DFT results

transition-state theory on r2SCAN+rVV10 predicts that the reaction O-H* + HfI4 → O-HfI3* + HI at a full inhibitor layer of acetic acid (bound by AcOH + OH* → C2H3O2* + H2O; 3.4 per nm²), less one molecule per cell, on OH-terminated amorphous SiO₂ (4.1 OH nm⁻²) (supercell area 1.45 nm², p_gas = 10 Pa) (remark: not checked against measurements; an unconfirmed saddle; one patch of a glass that a learned potential made; the separated products may be too high; the slab has a lower form; with estimated vibrations) has a log10 of net reaction events per site per second at 150 °C, disregarding competing reactions of 4.0, a log10 of net reaction events per site per second at 250 °C, disregarding competing reactions of 3.9 and a log10 of net reaction events per site per second at 350 °C, disregarding competing reactions of 3.9.
transition-state theory on r2SCAN+rVV10 gives the reaction [C6H5N]H* + Ru(EtCp)(dmpd) → [C6H5N]Ru(EtCp)* + Hdmpd (Ru(EtCp)(dmpd) = (2,4-dimethylpentadienyl)(ethylcyclopentadienyl)ruthenium) at a full inhibitor layer of aniline (bound by aniline → C6H6N* + ½ H2; 1.9 per nm²) on bare Ru(0001) (1.57 nm² cell, gas at 10 Pa) (remark: not checked against measurements; with estimated vibrations) a log10 of net reaction events per site per second at 150 °C, disregarding competing reactions of -11.7, a log10 of net reaction events per site per second at 250 °C, disregarding competing reactions of -9.7 and a log10 of net reaction events per site per second at 350 °C, disregarding competing reactions of -8.3.
transition-state theory on r2SCAN+rVV10 gives the reaction Ru(tmm)(CO)3 → C7H5O3Ru* + H* (by C-H scission; Ru(tmm)(CO)3 = tricarbonyl(trimethylenemethane)ruthenium) at a full inhibitor layer of acetylacetone (enol) (bound by Hacac → C5H7O2* + ½ H2; 3.3 per nm²), less one molecule per cell, on bare Mo(110) (1.54 nm² cell, gas at 10 Pa) (remark: not checked against measurements; assumes that the H is carried off; with estimated vibrations) a log10 of net reaction events per site per second at 150 °C, disregarding competing reactions of -2.3, a log10 of net reaction events per site per second at 250 °C, disregarding competing reactions of -2.5 and a log10 of net reaction events per site per second at 350 °C, disregarding competing reactions of -2.5.
transition-state theory on HSE06-D3(BJ)//r2SCAN+rVV10 gives the reaction nPrCOOH → C4H7O2* + H* (by O-H scission; nPrCOOH = butanoic acid) on amorphous Al2O3 with 7.2 OH per nm² (1.11 nm² cell, gas at 10 Pa) (remark: r2SCAN+rVV10 missed its lab check on sticking probabilities; one patch of a glass that a learned potential made; the product can fall back, so it assumes a further step that takes 1 s; the slab has a lower form; with estimated vibrations) a log10 of net reaction events per site per second at 150 °C, disregarding competing reactions of -0.9, a log10 of net reaction events per site per second at 250 °C, disregarding competing reactions of -1.3, a log10 of net reaction events per site per second at 350 °C, disregarding competing reactions of -3.4 and a log10 of net reaction events per site per second at 450 °C, disregarding competing reactions of -4.9.